DFT results

- Zn at the Σ9 (114)[1-10] symmetric tilt grain boundary in fcc Ir, 0.8 solute atoms per nm²: DFT-PBEsol (remark: the same calculation in r2SCAN missed its lab check; a lower structure may exist) segregation energy at the most favorable segregation site, referenced to the lowest-energy bulk Ir site (negative means segregation is favorable) -0.53 eV
- copper interfacial diffusion at the coincidence-lattice interface of Ir(111) against O-terminated SiO₂ α-quartz (0001), 13:4 surface unit cells, twist angle 13.9°, in-plane strain in SiO₂ of -0.4% and -0.4%: DFT-r2SCAN (remark: this method missed its lab check; an idealized interface) segregation energy relative to the most stable site in bulk Ir (negative = favourable) -1.00 eV
- interface diffusion of Al along the Ir(111)‖3C-SiC(111) coincidence interface (Si-terminated 3C-SiC), 4:3 surface unit cells, twist angle 30°, in-plane strain in SiC of 1.9% and 1.9%: DFT-r2SCAN (remark: this method missed its lab check; an idealized interface) segregation energy relative to the most stable site in bulk Ir (negative = favourable) -0.30 eV